Computed values

| formula | space group | system | method | remark | defect formation enthalpy ΔH_f [eV] |
|---|---|---|---|---|---|
| PdPtTiMg | F-43m, cubic | neutral missing Pt atom, vs. pure elements, 32 atoms/cell | rev-vdW-DF2 | doubtful: it includes the strain energy of another functional's geometry | 2.51 |
| Al3AgTi2 | Amm2, orthorhombic | neutral missing Ag atom, vs. pure elements, 36 atoms/cell | r2SCAN | - | 1.65 |
| MoTa3S7Se | R3m, rhombohedral | neutral missing Ta atom (site 3 of 3), vs. pure elements, 36 atoms/cell | rVV10 | - | 5.17 |
| AlPdPt | Pnma, orthorhombic | neutral Pt antisite on the Pd site, vs. pure elements, 24 atoms/cell | PET-MAD-S 1.6 (machine-learned potential) | - | -0.08 |
| Cs2SrSn2Se4 | C2/m | neutral Se vacancy (7-fold site), 27-atom cell, from the pure elements | HSE06 | - | 2.72 |
| La2Rh3ZnGe4 | P-4m2 | neutral Ge vacancy (site 3 of 3), 30-atom cell, from the pure elements | BEEF-vdW | doubtful: it includes the strain energy of another functional's geometry | 1.38 |
| Al2Cu3Ag | P3m1, trigonal | neutral missing Cu atom (site 3 of 3), vs. pure elements, 54 atoms/cell | HSE06 | doubtful: it includes the strain energy of another functional's geometry | 0.82 |
| Hf4BN3 | Pm-3m, cubic | neutral native N interstitial, vs. pure elements, 32 atoms/cell | TPSS | doubtful: it includes the strain energy of another functional's geometry | 1.94 |
| Ni3Pt2Fe3 | P4mm, tetragonal | neutral H interstitial, vs. pure elements, 32 atoms/cell | BEEF-vdW | doubtful: it includes the strain energy of another functional's geometry | 0.32 |
| GaCsSe2 | C2/c, monoclinic | neutral missing Se atom, vs. pure elements, 32 atoms/cell | r²SCAN+D3(BJ)-ATM | doubtful: it includes the strain energy of another functional's geometry | 2.49 |
| Sn4Au3AgLa2 | P-4m2, tetragonal | neutral Au antisite on the La site, vs. pure elements, 30 atoms/cell | r²SCAN+SOC | doubtful: it includes the strain energy of another functional's geometry | 4.04 |
| Ta2Ba3LiO9 | P-3m1, trigonal | neutral missing Ba atom (site 1 of 2), vs. pure elements, 30 atoms/cell | PBEsol | - | 9.63 |
| ordered Ga0.5Al0.5Sb | C222, orthorhombic | neutral missing Al atom (site 1 of 2), vs. pure elements, 24 atoms/cell | SCAN+rVV10 | doubtful: it includes the strain energy of another functional's geometry | 2.58 |
| Pb7S6Se | R-3, rhombohedral | neutral Se antisite on the S site, vs. pure elements, 28 atoms/cell | PET-MAD-S 1.6 (machine-learned potential) | - | 0.08 |
| Pt12CrTi3 | P4/mmm, tetragonal | neutral missing Ti atom (site 1 of 2), vs. pure elements, 32 atoms/cell | r2SCAN | - | 3.85 |
| ZnCu8La3 | P3m1, trigonal | neutral missing Cu atom (next to 6 Cu, 5 La and 1 Zn), vs. pure elements, 36 atoms/cell | r²SCAN+SOC | doubtful: it includes the strain energy of another functional's geometry | 0.83 |
| Sn6Ge7Si3 | Pm | neutral Ge-on-Si antisite (site 2 of 3), 32-atom cell, from the pure elements | r²SCAN+SOC | doubtful: it includes the strain energy of another functional's geometry | -0.14 |
| HgCu2SiS2Se2 | C2, monoclinic | neutral Si antisite on the Cu site, vs. pure elements, 32 atoms/cell | LAK | doubtful: it includes the strain energy of another functional's geometry | 3.51 |
| Bi2LaLi2Na | C2/m, monoclinic | neutral missing Na atom, vs. pure elements, 24 atoms/cell | PBEsol+D3 | doubtful: it includes the strain energy of another functional's geometry | 1.33 |
| Pd7Sr3Si2 | C2/m, monoclinic | neutral missing Pd atom (6-fold site), vs. pure elements, 36 atoms/cell | HSE06 | doubtful: it includes the strain energy of another functional's geometry | 2.10 |
| SnTiMg2 | P4/mmm, tetragonal | neutral Ti antisite on the Mg site, vs. pure elements, 32 atoms/cell | HSE06 | doubtful: it includes the strain energy of another functional's geometry | -0.16 |
| Cu2CsCl2I | P2_1/m, monoclinic | neutral native I interstitial, vs. pure elements, 24 atoms/cell | HSE06 | doubtful: it includes the strain energy of another functional's geometry | 2.11 |
| AlCuPtTi | F-43m, cubic | neutral H interstitial, vs. pure elements, 32 atoms/cell | HSE06 | doubtful: it includes the strain energy of another functional's geometry | 0.71 |
| Ni2PdS4 | I4_1/amd, tetragonal | neutral Ni antisite on the Pd site, vs. pure elements, 28 atoms/cell | r2SCAN | - | -0.31 |
| CuScMg2 | P4mm, tetragonal | neutral missing Cu atom, vs. pure elements, 32 atoms/cell | r2SCAN | - | 1.11 |
| Ga2Ni3La2 | P2_1/m, monoclinic | neutral missing La atom (12-fold site), vs. pure elements, 28 atoms/cell | HSE06 | doubtful: it includes the strain energy of another functional's geometry | 2.92 |
| ZnBa2N2 | I4/mmm, tetragonal | neutral O interstitial, vs. pure elements, 25 atoms/cell | LDA | doubtful: it includes the strain energy of another functional's geometry | -2.13 |
| Ti5TaIr2 | P-4m2 | neutral Ti vacancy (site 2 of 2), 32-atom cell, from the pure elements | optB86b-vdW | doubtful: it includes the strain energy of another functional's geometry | 2.73 |
| Pt5Fe4 | I4/mmm, tetragonal | neutral missing Pt atom (next to 6 Fe and 6 Pt), Pt-rich limit, 27-atom supercell | r2SCAN | - | 1.55 |
| Au5Pd5Mg2 | C2/m, monoclinic | neutral Pd antisite on the Mg site, vs. pure elements, 36 atoms/cell | r2SCAN | - | 1.66 |
| MgHg2Te3 | P3m1 | neutral Mg vacancy (site 1 of 2), 48-atom cell, from the pure elements | r²SCAN+D3(BJ) | doubtful: it includes the strain energy of another functional's geometry | 3.72 |
| Hf3ZrC3N | Cm | neutral C vacancy (site 3 of 6), 48-atom cell, from the pure elements | PET-MAD-S 1.6 (machine-learned potential) | - | 2.11 |